Calculations on an O vacancy in amorphous In-Ga-Sn oxide (In:Ga:Sn = 1:1:1) with HSE06 (remark: a learned potential made the glass; not checked against measurements; the RPA puts such levels lower in energy; some of its traps are shallow in r2SCAN, and may ionise in a larger cell) yield a standard deviation of the (+2/0) charge transition level over sites of 0.46 eV, a σ of ε(+2/0) over sites, after any downhill hop at each charge of 0.45 eV and a standard deviation across sites of the ε(+2/0) level, with the +2 and 0 states at the same site of 0.35 eV.

With DD-PBE0, we obtain for F occupying the oxygen site in amorphous 5:1:6 In-Ga-Zn oxide (O site, original bond lengths 1.84 Å (Ga), 2.06 Å (In), 2.16 Å (In)) (remark: a learned potential made the glass; not checked against measurements; one site in one model; includes a lasting rearrangement of the glass) a Fermi level, counted upwards from the conduction band minimum, at which the ion takes two electrons and parts into a neutral O vacancy and a distant ion (charge +1) of -0.01 eV.

Calculations on the band of the bend of OH bonded to Si (mixed with the Si-O stretch of OH bonded to Si; motion of the slab's own bonds; the lower in wavenumber of 2 such; 5 modes per cell) at the reacting site before the step O-H* + HfCl4 → O-HfCl3* + HCl on amorphous SiO2 with 4.1 OH per nm² (1.5 nm² cell) with r2SCAN+rVV10 (remark: such values missed their lab check in r2SCAN+rVV10; one small patch, and a learned potential made the glass) yield an intensity-weighted band centre (harmonic) of 886 cm⁻¹ and a harmonic band position after H → D exchange of 773 cm⁻¹.

With ωB97M-V//r2SCAN+rVV10, we obtain for the reaction Ga* + 3 F* + 3 Sn(acac)2(g) → Ga vacancy + Ga(acac)3(g) + 3 SnF(acac)(g) at a top Ga atom (originally bonded to 6 F) on GaF$_{3}$(01-12) (6-fold coordinated site) (in-plane supercell area: 2.01 nm2) (remark: r2SCAN+rVV10 missed its lab check on which materials etch) an overall reaction energy per removed atom of 2.57 eV.

Calculations on the band of the Hf-N stretch of N bonded to two C and Hf (mixed with the rock of CH3 bonded to N; one mode per cell) at the reacting site before the step N-Hf(NH2)(NMe2)2* + NH3 → N-Hf(NH2)2(NMe2)* + HNMe2 (earlier: Hf(NMe2)4 binds at N-H and loses NMe2 as HNMe2, then NH3 replaces the grafted group's NMe2 with NH2, releasing HNMe2) on β-phase Si$_{3}$N$_{4}$ (0001) surface with areal densities of 6.0 NH$_{2}$/nm² and 6.0 NH/nm² (slab model with a cell area of 1.5 nm²) with GGA-PBEsol (remark: not checked against measurements; rough, from few k-points) yield an in-plane IR intensity per cell (x + y) of 70 km/mol.

Calculations on the band of the rock of CH3 bonded to Al (the lower in wavenumber of 2 such; 2 modes per cell) at the reacting site before the step O-H* + O-AlMe2* → (O)2AlMe* + CH4 (earlier: AlMe3 monomer binds at O-H and loses Me as CH4) on amorphous InGaZnO$_{4}$ surface with 6.9 OH groups per nm² (slab model with a cell area of 1.2 nm²) with GGA-PBEsol (remark: not checked against measurements; one small patch, and a learned potential made the glass; rough, from few k-points) yield an in-plane IR intensity per cell (x + y) of 6.8 km/mol.

Calculations on a C dopant on an O site ($\mathrm{C_{O}}$) in sapphire (aluminum oxide) (total spin moment of 1 μB in the -1 charge state and 0 μB in the -2 charge state, with a metastable structure in the -2 charge state) with HSE06 + one-dimensional multiphonon theory (remark: other routes probably dominate; such values missed their lab check badly, and real capture can be far faster) yield an electron capture cross section by direct multiphonon emission at 300 K for the defect in charge state -1 of 8.7e-24 cm², an electron capture cross section by direct multiphonon emission at 150 K for the defect in charge state -1 of 1.7e-24 cm², an electron capture cross section by direct multiphonon emission at 450 K for the defect in charge state -1 of 2.7e-23 cm², a direct multiphonon rate coefficient for electron capture at T = 300 K into the defect with initial charge q = -1 of 1.6e-16 cm³/s and an E$_{a}$ of the electron capture cross section around 300 K, defect initially in charge state -1 of 0.07 eV.

Calculations on a C dopant on an O site ($\mathrm{C_{O}}$) in rutile tin dioxide (spin moment 0 μB at q = +4, 1 μB at q = +3, metastable structure at q = +4 and +3) with r²SCAN (remark: it has rearranged away from the named sites; one charge is never the lowest (negative U); the same atoms are lower as another defect; such values missed their lab check) yield a relaxation energy in charge state +4, from the equilibrium geometry of charge state +3 of 1.26 eV, a Huang-Rhys parameter for charge state +4, from the relaxed geometry of charge state +3 of 37, a 1D effective phonon energy ħΩ, charge +4, +4/+3 CCD of 29 meV and a 1D effective phonon energy ħΩ, charge +3, +4/+3 CCD of 29 meV.

Calculations on the (30-31) surface of Co (cobalt) in No. 194 (miscut from (10-10), no reconstruction, short first interlayer spacing on the terrace, lowest-energy step-edge termination (PBEsol), minimum coordination number 8 at Co) with GGA-PBEsol (remark: not checked against measurements) yield a surface energy of 2.82 J/m2. In experiments on Co (Fm-3m), the mean surface energy is 1.95 J/m² (solid at melting point).

With r²SCAN, we obtain for lithium and titanium co-doped GaN, hexagonal BN-like polymorph with planarity enforced, 2.08% and 4.17% of cation sites respectively (fully relaxed, single Ga$_{45}$Ti$_{2}$LiN$_{48}$ SQS) (remark: not checked against measurements) a unit-cell edge length a of 3.308 Å and a c-axis lattice constant of 4.721 Å.

Calculations on an O atom (bonded to 3 Ga; 3.82 Å from the defect) at an O vacancy holding one H (charge -1; as H on metal; the missing O was bonded to 2 Ga and 1 Zn; nearest metals Ga at 1.3 Å, Ga at 1.7 Å, Zn at 2.1 Å, Ga at 3.0 Å and Ga at 3.5 Å) in amorphous In-Ga-Zn oxide (In:Ga:Zn = 1:4:1) with r²SCAN (remark: not checked against measurements; a learned potential made the glass; metals trap two of the electrons, and in HSE06 such forms are almost never as stable as charge +1; without the cell's charged background, about 0.2 eV higher per unit of positive charge; with the core hole its sign may differ) yield an initial-state O 1s core-level shift (CLS) from the mean O binding energy in the defect-free film of 0.89 eV and an initial-state O 1s core-level binding energy shift relative to the same atom in the defect-free structure of 0.08 eV.

Calculations on Al/P co-substituted Pca2₁ Hf$_{0.5}$Zr$_{0.5}$O$_{2}$ (Al on 6.25% of cation sites, P on 6.25% of cation sites) (zero stress, single Hf$_{14}$Zr$_{14}$Al$_{2}$P$_{2}$O$_{64}$ SQS, single domain, axis 1 ∥ long axis, axis 3 ∥ P (fluorite reference)) with HSE06 (remark: not checked against measurements) yield a C11 of 234 GPa, a C22 of 319 GPa, a C33 of 333 GPa, a C23 of 124 GPa, a C13 of 79 GPa and a C12 of 86 GPa.

Calculations on an O atom (bonded to 3 In; 3.60 Å from the defect) at an O vacancy holding one H (charge +1; as H on metal; the missing O was bonded to 4 In; nearest metals In at 2.2 Å, In at 2.3 Å, In at 2.3 Å, In at 2.6 Å and In at 3.9 Å) in In$_{2}$O$_{3}$ in the amorphous state with r²SCAN (remark: not checked against measurements; a learned potential made the glass; without the cell's charged background, about 0.2 eV higher per unit of positive charge; with the core hole its sign may differ) yield an initial-state O 1s core-level shift (CLS) from the mean O binding energy in the defect-free film of 0.01 eV and an initial-state O 1s core-level binding energy shift relative to the same atom in the defect-free structure of 0.06 eV.

With HSE06, we obtain for N on B's site next to a vacancy of B in h-BN in P63/mmc (at the measured lattice, charge -2, spin 1/2, about C1 symmetry, nucleus: N with 3 N at 1.29 to 1.42 Å, part of the defect and with the most spin) an atomic p spin population ρ$_{p}$ (PAW sphere) of 0.303 electrons.

Calculations on the reaction Ir(acac)(CO)2* → Ir(CH3C(O)CC(CH3)O)(CO)2* + H* on Ir(211) precovered with 1.6 acac per nm² (1.82 nm² cell, acac: acetylacetonate) with harmonic transition-state theory on optB88-vdW//rev-vdW-DF2 (remark: the same calculation in rev-vdW-DF2 missed its lab check on clean surfaces' barriers; the layer rearranges into a higher form than its reference, and a lower one may exist; the layer has a lower arrangement that the search missed; the search may have missed a lower arrangement of the layer; may be too fast, as any rise to the separated fragments isn't counted) yield a log10(k$_{1}$/s⁻¹), forward step, T = 200 °C of 9.3, a log10(k$_{1}$/s⁻¹), forward step, T = 300 °C of 10.1 and a log10(k$_{1}$/s⁻¹), forward step, T = 400 °C of 10.6.

With HSE06, we obtain for the N–N complex ($\mathrm{N_{C}}$–$\mathrm{N_{C}}$) in 4H-silicon carbide (most stable configuration of each charge state) (remark: the pair may not be bound; its two charges lie on unlike sites or axes; a charge isn't stable at this strain; not checked against measurements) an ε(+1/0) − E$_{VBM}$ at ΔV/V = +1.5% (hydrostatic) of 2.672 eV.

With RPBE, we obtain for the N interstitial at the Σ9 [1-10](114) symmetrical tilt boundary in bcc Mo (areal density of 1 N per 0.21 nm² of interface, extension normal to the interface at 0 K, in-plane cell vectors frozen, 36-site bicrystal, minimum width 4.5 Å, interfaces 14 Å apart, strain relative to the N-free bicrystal length, tensile stress positive) (remark: not fully relaxed) a normal stress at 18% elongation of 14.5 GPa.

With r²SCAN, we obtain for the 17 O atoms (those within 4 Å of the defect) at an O vacancy holding one H (charge -1; as H on metal; the missing O was bonded to 2 In, 1 Ga and 1 Zn; nearest metals In at 1.7 Å, Zn at 2.2 Å, Ga at 2.3 Å, In at 3.1 Å and Ga at 3.4 Å) in amorphous multicomponent oxide with In, Ga and Zn cations in a mole ratio of 2:3:1 (remark: not checked against measurements; a learned potential made the glass; it may ionize in a larger cell; metals trap two of the electrons, and in HSE06 such forms are almost never as stable as charge +1; without the cell's charged background, about 0.2 eV higher per unit of positive charge) a mean initial-state ΔE$_{B}$(O 1s) relative to the same atoms with no defect of 0.10 eV.

With r²SCAN, we obtain for RuAl in Pm-3m (in tension along [210], other stresses relaxed) (remark: past the first instability in r2SCAN) a tensile stress (true) at 22.5% extension of 21.6 GPa.

With HSE06, we obtain for Er substituting for Pb in clausthalite (PbSe) (chemical potentials referenced to the elemental phases) (remark: the guest's 4f shell is frozen; not checked against measurements) a formation energy for E$_{F}$ in the middle of the band gap of -3.75 eV, a ground-state defect charge for E$_{F}$ − E$_{V}$ = E$_{g}$/2 of 1 e and an E$_{f}$(q = +1, E$_{F}$ = E$_{VBM}$) of -4.11 eV.

With r²SCAN, we obtain for interstitial H in cubic BAs in F-43m (charge 0, C3v symmetry, atom: the defect's H, with 1 B and 1 As as neighbours) a maximum eigenvalue of the atom's 3×3 on-site Hessian block (all other atoms frozen) of 19.7 eV/Å², a middle eigenvalue of the on-site force-constant matrix with all other atoms held fixed of 1.47 eV/Å², a minimum principal value of the onsite force-constant tensor Φ$_{ii}$ (all other atoms clamped) of 1.47 eV/Å² and a harmonic zero-point energy difference (H minus D) of 64 meV.

With LAK on r2SCAN geometries, we obtain for a Zn atom (neighbours O at 1.88, 1.93 and 1.94 Å; nearest metal Ga at 2.84 Å; 2.52 Å from the defect) at an O vacancy (charge +1; the missing O was bonded to 2 Ga and 1 Zn; nearest metals Ga at 1.9 Å, Zn at 2.5 Å, Zn at 2.9 Å, Ga at 3.2 Å and Ga at 3.5 Å) in amorphous Ga-Zn mixed oxide with a molar Ga-to-Zn ratio of 2:1 (remark: not checked against measurements; a learned potential made the glass; the isotropic part lacks core polarization; this form is never the stable one in HSE06) an A$_{iso}$(⁶⁷Zn) of 16.7 MHz, a principal value of A(⁶⁷Zn) with the smallest magnitude of 13.3 MHz, an intermediate-magnitude ⁶⁷Zn A-tensor principal component of 14.5 MHz and a ⁶⁷Zn hyperfine tensor eigenvalue of greatest magnitude of 22.4 MHz.

Calculations on an unsupported nanowire of diameter 0.6 nm with its axis along [110], made of HfN (hafnium nitride) in No. 225 (periodic Hf$_{4}$N$_{4}$ cell of 8 atoms, current parallel to the wire, at 300 K) with PBEsol on rescaled r2SCAN geometries (remark: not checked against measurements) yield a ballistic quantum conductance at ΔE$_{F}$ = -0.2 eV of 1.59 G₀, a ballistic quantum conductance at ΔE$_{F}$ = -0.1 eV of 1.50 G₀, a ballistic quantum conductance at ΔE$_{F}$ = +0.1 eV of 1.38 G₀ and a ballistic quantum conductance at ΔE$_{F}$ = +0.2 eV of 2.73 G₀.

Calculations on the F-43m phase of SiGe with Be-for-Ge substitution at 6.25% of the Ge positions (doping level 1.5×10²¹ cm⁻³) (non-SOC calculation, ordered alloy host at its undoped r2SCAN lattice constants, periodic neutral impurity array) with TASK on r2SCAN geometries (remark: not checked against measurements) yield an impurity scattering potential for holes (rms matrix element times cell volume) at q = 0.80 Å⁻¹ and 0.36 eV from the valence band edge of 120 eV Å³.

With r2SCAN+rVV10//rev-vdW-DF2, we obtain for surface AlH(CH$_{3}$)$_{2}$ splitting into AlH(CH$_{3}$) and CH$_{3}$, all adsorbed, on Al/Sc-terminated Al$_{3}$Sc(111) precovered with 3.0 C5H5 (Cp) per nm² (periodic surface cell of 2.03 square nanometres) (remark: this method puts whole depositions too far uphill; the surface itself rearranges; may include a further rebuilding of the surface) a reaction energy relative to isolated adsorbed species, without coadsorbate interactions of -0.29 eV.

Calculations on a shorted FeCAP made of (001)-oriented Pca21 Hf$_{0.5}$Zr$_{0.5}$O$_{2}$ and Mo(110) electrodes (8 cation planes thick, ordered alloy, bcc Mo strained to fit the film, abrupt single-domain model, polarization counted from cubic fluorite, with V in place of all the outermost cations and 1/2 O added for each outermost cation at its top interface, polarized toward the top interface) with r2SCAN+rVV10 (remark: not checked against measurements) yield an out-of-plane zero-field polarization of the structure at the film center, relative to cubic fluorite of 59.9 μC/cm2, a relative change in out-of-plane lattice spacing from bulk to film center at the same in-plane lattice of -0.3 % and a mean out-of-plane polar cation–anion off-centring in the bulk material of 0.29 Å.

With HSE06, we obtain for H-containing B_C complex near the SiO$_{2}$/4H-SiC(11-20) interface (2.2 Å into the 4H-SiC from interface 1) (remark: one site in one model; one charge is only metastable; the passivant doesn't stay bonded at the defect; this method missed its lab check) a thermodynamic charge-state transition energy (-1/-2) measured from the valence band top of 4H-SiC of 3.38 eV.

With optB88-vdW//rev-vdW-DF2, we obtain for AlCl3 adsorbed on the PF3-precovered (3.0 nm⁻²), Al/Rh-terminated RhAl(110) surface (cell cross-section 1.01 nm^2) (remark: the same calculation in rev-vdW-DF2 missed its lab check on clean surfaces) an adsorption energy E$_{ads}$ (negative = bound) of -1.94 eV.

With HSE06, we obtain for a Hf atom (bonded to 6 O at 1.98 to 2.35 Å; 3.7 Å into the amorphous HfO2 from the SiO2/HfO2 interface nearest the channel's lower face) in a stack of HfO$_{2}$/SiO$_{2}$ on (001) Si$_{0.75}$Ge$_{0.25}$ coherently strained to silicon (remark: one small model of the interface; the alloy is an ordered stand-in) a net charge on Hf from ground-state IAO population analysis of 1.57 e.

Calculations on (Nd, Al) co-substituted perovskite CaTiO$_{3}$ (1 Nd on Ca sites and 1 Al on Ti sites per 8 formula units) (SQS, no configurational averaging, zero stress, space group: P1, pseudocubic axes: a ≤ b ≤ c) with GGA-PBEsol (remark: not checked against measurements; the perovskite cell's tilts and polarity may come from its cation order; includes local shifts around the defects) yield a mean polar displacement Δ_Ti along a of 0.001 Å, a polar displacement parallel to b averaged over titanium sites of 0.001 Å and a c component of the average Ti polar displacement of 0.030 Å.

With LAK on r2SCAN geometries, we obtain for a Zn atom (neighbours O at 1.92, 1.99 and 2.03 Å; H at 1.71 Å; nearest metal Zn at 2.93 Å; 1.71 Å from the defect) at an O vacancy holding one H (charge 0; as H on metal; the missing O was bonded to 5 Zn; nearest metals Zn at 2.0 Å, Zn at 2.2 Å, Zn at 2.2 Å, Zn at 2.4 Å and Zn at 2.5 Å) in amorphous Ga-Zn mixed oxide with a molar Ga-to-Zn ratio of 1:5 (remark: not checked against measurements; a learned potential made the glass; it may ionize in a larger cell; the isotropic part lacks core polarization; this form is never the stable one in HSE06) an A$_{iso}$(⁶⁷Zn) of 14.5 MHz, a principal value of A(⁶⁷Zn) with the smallest magnitude of 13.1 MHz, an intermediate-magnitude ⁶⁷Zn A-tensor principal component of 13.2 MHz and a ⁶⁷Zn hyperfine tensor eigenvalue of greatest magnitude of 17.1 MHz.

Calculations on an O atom (of a hydroxyl; neighbours In at 2.10 Å (which has 4 O), In at 2.29 Å (6 O), In at 2.38 Å (6 O); H at 1.002 Å; 1.0 Å from the defect) at interstitial H (charge +1; as a hydroxyl; nearest metals In at 2.5 Å, In at 2.7 Å, In at 2.8 Å, In at 2.8 Å and In at 2.9 Å) in amorphous In-Zn mixed oxide with a molar In-to-Zn ratio of 5:1 (1 eV broadening applied, energy calibrant: measured ZnO peak) with r2SCAN with a full core hole (remark: not checked against measurements; a learned potential made the glass) yield an oxygen K-edge photoabsorption cross section at peak 1 of 2 of 0.73 Mb and an O K-edge absorption cross section at the 2nd of 2 peaks of 1.48 Mb.